| formula | space group | functional | mean electron mass [electron masses] |
|---|---|---|---|
| Na2NiAlO4 | P2/m | r²SCAN+U | 1.50 |
| MgV4O8F4 | P1 | r²SCAN+U | 3.20 |
| Rb2SrPa2O7 | I4/mmm | r²SCAN | 21.00 |
| AgSc5Se8 | F-43m | r²SCAN+rVV10 | 0.76 |